{"compound": "trigonal Sn2GeS2Se4", "space_group": "P3m1", "method": "PET-OMAD-S+D3(BJ) (machine-learned potential)", "remark": "doubtful: it relaxed to a cell whose proportions differ from the given one's by over 8%", "bulk modulus K [GPa]": 47}
{"compound": "monoclinic Pb4P2IBr", "space_group": "P2/m", "method": "DFT-PBEsol", "bulk modulus K [GPa]": 44}
{"compound": "tetragonal CaTiAu2Ge", "space_group": "I-4m2", "method": "DFT-HSE06", "bulk modulus K [GPa]": 92}
{"compound": "orthorhombic Mo2Ru2CoIrSi6", "space_group": "Fmm2", "method": "PET-OMat-S (machine-learned potential)", "bulk modulus K [GPa]": 194}
{"compound": "monoclinic CsRb2TlCl4", "space_group": "P2/m", "method": "DFT-HSE06", "bulk modulus K [GPa]": 15}
{"compound": "Nb2Co2GaBi", "space_group": "I-42d", "method": "DFT-PBEsol", "bulk modulus K [GPa]": 167}
{"compound": "monoclinic Sn5CdS6", "space_group": "C2/m", "method": "DFT-PBEsol", "bulk modulus K [GPa]": 59}
{"compound": "MgH2", "space_group": "Pnma", "experiment": "MgH2 (distorted CaF2 type): bulk modulus 47.4 GPa", "method": "DFT-r2SCAN", "bulk modulus K [GPa]": 65}
{"compound": "orthorhombic InAl2NP2", "space_group": "Imm2", "method": "DFT-PBEsol", "bulk modulus K [GPa]": 100}
{"compound": "rhombohedral HfPd2Te6", "space_group": "R-3", "method": "PET-OMAD-S (machine-learned potential)", "bulk modulus K [GPa]": 36}
{"compound": "cubic Ti3Ge", "space_group": "Pm-3m", "method": "PET-MAD-S 1.6 (machine-learned potential)", "bulk modulus K [GPa]": 99}
{"compound": "monoclinic Sc6SbAs2Se3", "space_group": "C2/m", "method": "DFT-PBEsol", "bulk modulus K [GPa]": 88}
{"compound": "orthorhombic AgAuCuNbTe4", "space_group": "P222", "method": "PET-MAD-S 1.6 (machine-learned potential)", "bulk modulus K [GPa]": 27}
{"compound": "BaAuMg2Si", "space_group": "I4mm", "method": "DFT-PBEsol", "bulk modulus K [GPa]": 55}
{"compound": "Ru2Ga3", "space_group": "I4/mmm", "method": "DFT-PBEsol", "bulk modulus K [GPa]": 192}
{"compound": "orthorhombic V5Ge", "space_group": "Cmmm", "method": "DFT-PBEsol", "bulk modulus K [GPa]": 198}